| Crystal | Space group | System | Functional | Result |
|---|---|---|---|---|
| ilmenite-type cadmium metastannate | - | (11-20) surface plane, 8.2 Å film | PBEsol | mean distance to the nearest neighbour 2.066 Å; distance between the film's outermost nuclei 7.401 Å; shortest distance between two atoms 1.991 Å |
| orthorhombic intermetallic AuCuSn2 | Pnnm, no. 58 | (010) surface plane, 3.6 Å film | PBEsol | mean distance to the nearest neighbour 2.626 Å; distance between the film's outermost nuclei 1.787 Å; shortest distance between two atoms 2.623 Å |
| monoclinic Sb2SeTe2 | Pm, no. 6 | ultrathin sheet, 1 layer | PBE+D3(BJ) | mean distance to the nearest neighbour 2.930 Å; height between the outermost atoms 7.340 Å; lattice constant a 4.161 Å; lattice constant b 7.202 Å |
| CaPbTe2 | - | (11-20) film, about 9 Å thick ({110} on the underlying cubic axes), with Se for the outermost Te | PBEsol | mean distance to the nearest neighbour 2.929 Å; height between the outermost atoms 6.528 Å; distance from a replaced site to the nearest atom of the rest of the film 2.853 Å |
| PbF2 | P212121 | (001) surface, 12.1 Å film | PBEsol | mean distance to the nearest neighbour 2.271 Å; distance between the film's outermost nuclei 10.49 Å; shortest distance between two atoms 2.239 Å |
| trigonal cesium platinum carbide (Cs2PtC2) | P-3m1, no. 164 | (11-20) surface plane, 5.8 Å film | r²SCAN | mean distance to the nearest neighbour 2.145 Å; distance between the film's outermost nuclei 3.710 Å; shortest distance between two atoms 1.270 Å |
| BN | F-43m | (110) surface, 6.4 Å film | PBE | mean distance to the nearest neighbour 1.512 Å; distance between the film's outermost nuclei 5.130 Å; shortest distance between two atoms 1.459 Å |
| chalcopyrite MgSnAs2 | - | (110) surface plane, 4.3 Å film | PBE | mean distance to the nearest neighbour 2.560 Å; distance between the film's outermost nuclei 3.024 Å; shortest distance between two atoms 2.538 Å |
| monoclinic intermetallic NiCu5 | C2/m, no. 12 | (010) surface plane, 15.1 Å film | PBEsol | mean distance to the nearest neighbour 2.470 Å; distance between the film's outermost nuclei 13.66 Å; shortest distance between two atoms 2.432 Å |
| tetragonal intermetallic Ag2CuAl | I-4m2, no. 119 | (100) surface plane, 7.7 Å film | PBEsol | mean distance to the nearest neighbour 2.671 Å; distance between the film's outermost nuclei 5.874 Å; shortest distance between two atoms 2.661 Å |
| orthorhombic lithium magnesium nitride | - | (001) surface plane, 10.0 Å film | PBEsol | mean distance to the nearest neighbour 2.010 Å; distance between the film's outermost nuclei 9.311 Å; shortest distance between two atoms 1.797 Å |
| monoclinic ordered Zr0.5Ti0.5Si2 | P2/c, no. 13 | (001) surface plane, 6.4 Å film | r²SCAN | mean distance to the nearest neighbour 2.455 Å; distance between the film's outermost nuclei 5.964 Å; shortest distance between two atoms 2.367 Å |